When Fe on V's site in V2N (P-31m) is calculated with RPBE on r2SCAN geometries, the magnetic moment on the Fe atom is 2.08 Bohr magnetons.